- Hf$_2$Au$_3$ (P4/nmm), (100) surface, t$_{film}$ = 7.0 Å: TM computed band-gap energy 0.00 eV
- NpTe (Pm-3m), (110) surface, t$_{film}$ = 7.8 Å: HSEsol computed band-gap energy 0.00 eV